Within r²SCAN+rVV10, β-GaS is found to have a ρ_calc of 3.93 g/cc, an E_compound − E_competing phases of -91 meV per atom and an atomisation energy per atom of 3.83 eV per atom. When it is measured, the density is 3.75 g/cm³ (hexagonal).
Within r2SCAN, Ba2AsO3N (Pnma) is found to have a ρ_calc of 5.63 g/cc, an E_compound − E_competing phases of 29 meV per atom and an atomisation energy per atom of 4.94 eV per atom.
Within r2SCAN, the (001) surface of PbZrO4 (I41/a) is found to have a depth of the conduction band minimum below the vacuum level in semilocal DFT of 5.35 eV and an E_vac − E_VBM (semilocal DFT) of 7.40 eV.
Within r2SCAN, Cd4Al6O12Te (I-43m) is found to have a G-modulus of 34 GPa and a Young's modulus E of 92 GPa.
ordered AlSb0.5As0.5 (P-4m2) was studied in r²SCAN+rVV10, where its ρ_calc equals 4.03 g/cc, its E_compound − E_competing phases equals 37 meV per atom and its atomisation energy per atom equals 3.72 eV per atom.
Within r2SCAN, the (011) face of Ag16Ga8B8OS31 (P1) is found to have a surface energy of 0.34 J m⁻².
Within r2SCAN, the (21-31) face of Chevrel-phase LaMo6Se8 is found to have a surface energy of 0.59 J m⁻².
The (100) face of HfCo3Si2 (C2/m) was studied in PET-MAD, where its non-dissociative H2O adsorption energy for structures optimised and evaluated with a machine-learning interatomic potential equals -1.04 eV.
BaBi2O6 (P-31m) was studied in r2SCAN, where its electronic dielectric permittivity εel (r2SCAN meta-GGA) equals 3.97.
Within a learned potential, on slabs that it relaxed and DFT didn't, Sc4S3 (Cmmm) is found to have an average surface energy of the equilibrium crystal shape from slabs relaxed with a machine-learned potential rather than DFT of 0.93 J m⁻², a surface area share of the dominant form in the equilibrium morphology (slabs relaxed by ML potential, not DFT) of 66 %, a flatness of the Wulff polyhedron based on surface slabs relaxed only with a machine-learned force field of 1.01, an equilibrium morphology elongation (slabs optimised with an ML potential, not with DFT) of 1.04 and a sphericity of the equilibrium crystal shape from slabs relaxed with a machine-learning potential rather than DFT of 0.82.
BaSiN2 (Cmce) was studied in r2SCAN, where its low-frequency dielectric constant equals 15.2.
Within r2SCAN, HoIr (Pm-3m) (remark: 4f moments left out; the magnetic order is undecided) is found to have a highest magnetic moment on any atom of 0.19 μ_B, a Js of 0.00 T, an absolute value of the spin polarization at EF of 0.00 % and a min(E_non-FM) − EFM of -3 meV per magnetic atom.